First-principles data

homogeneous gas-phase protolytic reaction between IrH3F3 and H2 producing IrH4F2 and HF by PBE0-D3(BJ)//ωB97X-D3(BJ) (remark: the same calculation in ωB97M-V missed its lab check on transition metals' reaction enthalpies; a species has a lower, rearranged form; strong spin-orbit coupling is left out; a species is a high-lying quartet, not what would really form) => reaction enthalpy ΔH_r (298 K) -23.5 kJ/mol
bare monoclinic HfO2(001), F atom (bonded to W, and to 2 Hf of the surface; one of 2 alike) of intact adsorbed WF6, coverage 0.95 per nm² by r²SCAN ΔSCF on r²SCAN+rVV10 geometries (remark: its lab check passed, but had no case like this; the surface is metastable, as it has a lower form; at best metastable, as a reacted form is lower; a bond of the surface opens) => F 1s binding energy (referenced to the vacuum level of the adsorbate-free surface, calibrated to one measured line) 691.98 eV
near-interface H_i at the GaN(0001)/HfO2 interface, 3.9 Å into the amorphous HfO2 from interface 1, the Ga face, (0001), of GaN against HfO2, bonded to 1 O at charge +1, bonded to 3 Hf at charge -1 by DFT (r2SCAN) (remark: one site in one model; one charge is only metastable; the glass itself may hold the carrier; includes a wider rearrangement of the stack; its depth differs with its charge; the same calculation in HSE06 missed its lab check) => energy of the +1/-1 transition level relative to the valence-band edge of GaN 3.18 eV
second intermediate in the aqueous cleavage of the Si-C bond of Si(OH)F2-CH3 (a cluster model of a low-k organosilicate) by F⁻ with NH4⁺, 3 further explicit waters, etchant at 1 mol/L, its parts already together, associative path; at this point: adduct by B3LYP-D4/C-PCM => Si–C(leaving group) distance 1.917 Å